Simulation summary

According to r2SCAN, Sr2Rh3O8 [C2/m, monoclinic] has an average QTAIM atomic volume of Sr of 17.7 Å³, an average QTAIM atomic volume of Rh of 11.5 Å³ and an average QTAIM atomic volume of O of 13.5 Å³.
According to r2SCAN, LiGeBO4 [I-4, tetragonal] has a bulk elastic modulus of 98 GPa.